First-principles data

the gas-phase dissociative ionization e⁻ + In(CH2SiMe3)Cl2 → InCl2⁺ + CH2SiMe3 + 2 e⁻; PBE0-D3(BJ)//ωB97X-D3(BJ) (remark: not checked against measurements); thermochemical threshold energy at 0 K: 10.80 eV
gas-phase dissociative ionization e⁻ + ZnCl(dmae) → Zn(dmae) + Cl⁺ + 2 e⁻, dmae: 2-dimethylaminoethoxo; ωB97M-V//ωB97X-D3(BJ) (remark: not checked against measurements); thermochemical threshold energy at 0 K: 17.73 eV
gas-phase dissociative electron attachment e⁻ + GeMeBr3 → GeMeBr2⁻ + Br; r2SCAN-D4//ωB97X-D3(BJ) (remark: not checked against measurements); thermochemical threshold energy at 0 K: 0.45 eV
the gas-phase ion-pair formation e⁻ + InMe(SiH3) → InMe⁺ + SiH3⁻ + e⁻; B2GP-PLYP-D3(BJ)//ωB97X-D3(BJ) (remark: not checked against measurements); thermochemical threshold energy at 0 K: 7.14 eV
gas-phase DI channel e⁻ + HCN → 2e⁻ + CN⁺ + H, parent molecule: hydrogen cyanide; PBE0-D3(BJ)//ωB97X-D3(BJ); thermochemical threshold energy at 0 K: 19.32 eV
gas-phase ion-pair formation e⁻ + AlCl(NEt2) → Al(NEt2)⁺ + Cl⁻ + e⁻; ωB97M-V//ωB97X-D3(BJ) (remark: not checked against measurements); thermochemical threshold energy at 0 K: 7.29 eV
the gas-phase dissociative electron attachment e⁻ + Pd(allyl)(NH2) → Pd(NH2)⁻ + allyl; PBE0-D3(BJ)//ωB97X-D3(BJ) (remark: not checked against measurements); thermochemical threshold energy at 0 K: 1.55 eV
the gas-phase dissociative ionization e⁻ + Ni(CO)2(NMe3) → Ni(CO)2 + NMe3⁺ + 2 e⁻; ωB97M-V//ωB97X-D3(BJ) (remark: not checked against measurements); thermochemical threshold energy at 0 K: 8.71 eV